Simulation summary

Task: estimate the r2SCAN+rVV10 result for hydroxylated rutile SnO2(110), with 4.7 terminal OH and 4.7 bridging OH per nm², after adsorbing 1.6 HF per nm² (lateral cell area of 1.29 nm²) (remark: from a provisional projection; sensitive to the slab's thickness).
Answer: mean F-Sn ICOHP (added F bonded to 1 Sn) -5.07 eV and mean F-Sn bond order ICOBI (added F bonded to 1 Sn) 0.46